| crystal | space group | system | theory | result |
|---|---|---|---|---|
| half-Heusler titanium cobalt antimonide | - | +1.5% biaxial strain in the (001) plane, other dimensions held | PET-MAD-S 1.6 (machine-learned potential) | energy relative to the unstrained structure 7.624 meV/atom; mean in-plane stress σ∥ (positive = tensile) 4.777 GPa |
| TiPtSSe3 | Pm | +1.5% biaxial strain in the (100) plane, other dimensions held | BEEF-vdW | energy relative to the unstrained structure 3.881 meV/atom; mean in-plane stress σ∥ (positive = tensile) 1.845 GPa |
| BaSrMgB2S6 | Cm | +1% biaxial strain in the (100) plane | DFT (r2SCAN) | energy relative to the unstrained structure 1.476 meV/atom; mean in-plane stress σ∥ (positive = tensile) 1.058 GPa |
| ZrPtSSe3 | P3m1 | +2.25% biaxial strain in the (0001) plane, other dimensions held | r2SCAN+D3(BJ) | energy relative to the unstrained structure 12.58 meV/atom; mean in-plane stress σ∥ (positive = tensile) 3.751 GPa |
| Ta4W | R-3m | -4.5% uniaxial strain along [11-20] | MACE-MPA-0 (machine-learned potential) | energy relative to the unstrained structure 18.66 meV/atom; uniaxial tensile stress (negative in compression) -7.598 GPa |
| 2H delafossite silver aluminium oxide | - | +1.5% biaxial strain in the (11-20) plane, other dimensions held | DFT (PBEsol) | energy relative to the unstrained structure 6.916 meV/atom; mean in-plane stress σ∥ (positive = tensile) 6.478 GPa |
| BiSbOS2 | P4/nmm | +3% biaxial strain in the (001) plane, other dimensions held | rVV10 | energy relative to the unstrained structure 22.39 meV/atom; mean in-plane stress σ∥ (positive = tensile) 5.074 GPa |
| ordered Mg0.5Hg0.5S | R-3m | +1% biaxial strain in the (0001) plane, other dimensions held | DFT (PBEsol) | energy relative to the unstrained structure 1.174 meV/atom; mean in-plane stress σ∥ (positive = tensile) 0.772 GPa |